1. anatase TiO2(101), fluorinated, with 5.2 terminal F and 5.2 bridging F nm⁻², etch step *TiF2 + HF(g) → *TiF2-F + H (on 1 O) (HF splitting its H-F bond), 1.16 nm² cell: r2SCAN+rVV10 length of the newly formed Ti–F bond in the product 1.77 Å